Calculated properties

DFT-r2SCAN gives interstitial Ga near the interface of amorphous SiO2 on amorphous InGaZnO4 (model 2) (0.9 Å inward from interface 2 in amorphous InGaZnO4, bonded to 5 O at q = +3 and to 3 O + 1 Si at q = +1) (remark: one site in one model; one charge is only metastable; the glass itself may hold the carrier; includes a wider rearrangement of the stack; not converged with the cell's size; an unsure charge correction; the same calculation in HSE06 missed its lab check) a transition level above valence band of amorphous InGaZnO4 (+3/+1) of 2.05 eV.